First-principles data

Within r2SCAN+rVV10, MgHgTe2 in Pmn21 is found to have a magnitude of C$_{Q}$(Hg) of 15.5 MHz and a highest NQR transition frequency for Hg of 8.27 MHz.
Ir$_{2}$MoV in P4/mmm was studied in r2SCAN meta-GGA, where its magnitude of C$_{Q}$(Ir) equals 101 MHz and its highest NQR transition frequency for Ir equals 53.4 MHz.